Simulation summary

We ran HSE06 on Al2Ni3PdTi2 (space group P-4m2) and found that its lowest optical phonon at the zone centre (negative if imaginary) is -46.98 cm⁻¹.
We ran r²SCAN on Mo5Pt (space group Cmmm) (fixed V5Pt cell) and found that its lowest optical phonon at the zone centre (negative if imaginary) is -83.36 cm⁻¹.
We ran MACE-MPA-0 (machine-learned potential) on BaAl2SiSe6 (space group P1) and found that its lowest optical phonon at the zone centre (negative if imaginary) is 40.80 cm⁻¹.
When Zn5SSe3Te (space group Imm2) is calculated with Stillinger-Weber (force field), the lowest optical phonon at the zone centre (negative if imaginary) is 56.62 cm⁻¹.
When Ta2S5 (space group C2/c) is calculated with PET-OMat-S (machine-learned potential), the lowest optical phonon at the zone centre (negative if imaginary) is 44.07 cm⁻¹.
When F2O6P2Te (space group P-3) ((0001) biaxial strain, ε = +1%) is calculated with HSE06+D3, the lowest optical phonon at the zone centre (negative if imaginary) is 38.60 cm⁻¹.
When CoSiTa (space group F-43m) is calculated with HSE06, the lowest optical phonon at the zone centre (negative if imaginary) is 270.0 cm⁻¹.
When Ti3Pt (space group Pm-3n) (-1% biaxial strain in the (111) plane) is calculated with r²SCAN, the lowest optical phonon at the zone centre (negative if imaginary) is 115.9 cm⁻¹.